Task: estimate the HISS+SOC result for the (100) surface of BaLi$_2$GeO$_4$ (I$\bar{4}$2m, no. 121) (t$_{film}$ = 8.1 Å).
Answer: conduction band minimum below the vacuum level 2.4 eV

Task: estimate the rMS-RPBEl result for the neutral Ga vacancy in BiGaMg$_2$O$_6$ (R3, no. 146) (40-site supercell, all Δμ = 0 relative to the elemental phases) (remark: doubtful: it includes the strain energy of another functional's geometry).
Answer: formation energy 8.9 eV

Task: estimate the LDA result for a slab cut parallel to the (001) plane of BiMnSe$_2$Br (thickness ≈ 13 Å, Sb substituted for the outermost Bi).
Answer: largest atomic spin magnetic moment 4.152 μ_B

Q: What does optB86b-vdW give for D024 TiPd3 (P63/mmc)?
A: The near-Fermi-level density of states (DOS, window half-width ≈ 0.4 eV) is 0.538 states/eV per atom.